Simulation summary

crystal  space group  method  remark  result
NiZrTe2  P3m1  r²SCAN  -  B_0 82 GPa
MnCo5N2  Cmmm  r²SCAN  -  volume 10.1 Å³/atom
AlSb  F-43m  r2SCAN+rVV10  -  Wulff shape elongation 1; equilibrium crystal shape (ECS) flatness 1; ⟨γ⟩_Wulff 0.78 J m⁻²; energy of formation of a 5 nm nanocrystal -0.055 eV per atom; Wulff crystal sphericity 0.93
LiNiN  Pmc21  r²SCAN  -  density ρ 3.46 g cm⁻³; energy relative to competing phases 188 meV atom⁻¹; cohesive energy 3.79 eV per atom
Ca2Al2Ge2Te  R-3m  r²SCAN  -  formation energy from the elements -0.81 eV per atom
Hf3Nb2Sb3  P4/mmm  r²SCAN  -  theoretical band gap 0.00 eV
GdYBi22Cu8O48  P1  r2SCAN+U  the magnetic order is undecided  highest magnetic moment on any atom 6.85 Bohr magnetons
Hf2Ni8ZnP  Pmmm  PBEsol  -  formation energy from the elements -0.49 eV per atom
In6WO12  R-3  evGW0  -  theoretical band gap 3.89 eV
Sc16Pt7Ge8  P1  r²SCAN  -  volume 19.4 Å³/atom
CaMgGe  Pnma  r²SCAN  -  magnetization M 0.00 μB per atom
Zr5TiMo12O47Se  Cm  r2SCAN+rVV10  -  volume 15.5 Å³/atom
(001)-oriented La2BN3 surface  P21/c  r²SCAN  perhaps lowered by a distortion  surface formation energy 0.90 J m⁻²
Ni11Ge2BTe3  Amm2  r²SCAN  the magnetic order is undecided  highest magnetic moment on any atom 0.25 Bohr magnetons; spontaneous magnetization 0.05 T; magnitude of the spin polarisation of the Fermi-level density of states 10 %; E(lowest non-FM order) − E(FM) -1 meV per magnetic atom
R-Nb2O5  -  a fit to the RPA's screening (on r2SCAN's bands)  -  screening wave vector 1.32 Å⁻¹
Ho3Er3Ta4B20  Cmmm  r2SCAN+rVV10  -  density ρ 10.32 g cm⁻³; energy relative to competing phases 34 meV atom⁻¹; DOS at the Fermi level 0.14 per eV per atom